crystal	space group	functional	B0 [GPa]
sodium lithium tantalum oxide NaLi2TaO4	C2/m	SevenNet-l3i5 (machine-learned potential)	51